In the lab, Zn2Mn3O8 (ordered spinel) shows a density of 5.06 g/cm³ (X-ray density). We ran DFT (r2SCAN) on Zn2Mn3O8 (space group C2/m) and found that its density is 5.32 g/cm³, its energy above competing phases is 10 meV/atom and its cohesive energy is 4.64 eV/atom.
When LiPH₂Se₂ (space group C2/m, No. 12) is calculated with r2SCAN+D4, the density is 2.98 g/cm³ and the energy above competing phases is 5 meV/atom.
Experimentally, FePO4 (P3121) has a density of 3.05 g/cm³ (α, 298 K, average of five determinations, crystal structure). We ran r2SCAN+U on α-quartz-type iron phosphate (space group P3₁21, No. 152) and found that its density is 3.01 g/cm³ and its energy above competing phases is 16 meV/atom.
When Fe31Pd32P (space group I4/mmm) is calculated with DFT (r2SCAN), the density is 9.78 g/cm³, the energy above competing phases is 26 meV/atom, the cohesive energy is 4.48 eV/atom and the states at Fermi level is 0.54 per eV per atom.
We ran DFT (r2SCAN) on Ho₅Rh₂O₁₂ (space group C2/m, No. 12) and found that its density is 8.33 g/cm³ and its energy above competing phases is 0 meV/atom.
We ran DFT (r2SCAN) on Li3LaSb2 (space group P-3m1) and found that its density is 4.79 g/cm³, its energy above competing phases is -29 meV/atom and its cohesive energy is 3.32 eV/atom.
We ran r2SCAN+rVV10 on TaFe₂B₂ (space group I4/mmm, No. 139) and found that its density is 10.59 g/cm³, its energy above competing phases is 54 meV/atom, its cohesive energy is 6.62 eV/atom and its states at Fermi level is 0.40 per eV per atom.
We ran r2SCAN+rVV10 on Tl₂MoO₄ (thallium molybdate) (space group C2, No. 5) and found that its density is 7.25 g/cm³, its energy above competing phases is -75 meV/atom and its cohesive energy is 4.84 eV/atom.
We ran DFT (r2SCAN) on Hg₁₅Cd₁₆RhO₁₆Se₁₆ (space group P1, No. 1) and found that its density is 7.81 g/cm³, its energy above competing phases is 145 meV/atom, its cohesive energy is 2.43 eV/atom and its states at Fermi level is 0.07 per eV per atom.
When ScAl3C3 (space group P63/mmc) is calculated with DFT (r2SCAN), the density is 3.32 g/cm³, the energy above competing phases is -83 meV/atom and the cohesive energy is 5.87 eV/atom.
We ran DFT (r2SCAN) on Ru2VIn (space group P4/mmm) and found that its density is 10.27 g/cm³, its energy above competing phases is -3 meV/atom, its cohesive energy is 5.19 eV/atom and its states at Fermi level is 0.46 per eV per atom.
When La11In8Ga12ZrO48 (space group F222) is calculated with DFT (r2SCAN), the density is 6.38 g/cm³, the energy above competing phases is 27 meV/atom and the cohesive energy is 5.66 eV/atom.
We ran r2SCAN+rVV10 on InSbSe (space group C2/m, No. 12) and found that its density is 5.54 g/cm³, its energy above competing phases is 225 meV/atom and its cohesive energy is 2.93 eV/atom.
Experimentally, Y2O3 (Ia-3) has a cohesive energy of 6.92 eV per atom. Experimentally, Y2O3 (cubic, Ia-3) has a density of 5.03 g/cm³ (theoretical density). We ran DFT (r2SCAN) on A-type Y2O3 (space group P-3m1) and found that its density is 5.54 g/cm³, its energy above competing phases is 55 meV/atom and its cohesive energy is 7.17 eV/atom.
When UHf4N6 (space group Cmcm) is calculated with DFT (r2SCAN), the density is 12.58 g/cm³, the energy above competing phases is 13 meV/atom, the cohesive energy is 7.30 eV/atom and the states at Fermi level is 0.25 per eV per atom.
When BeCdSn2P4 (space group I-4) is calculated with r2SCAN+rVV10, the density is 4.49 g/cm³, the energy above competing phases is 23 meV/atom and the cohesive energy is 3.49 eV/atom.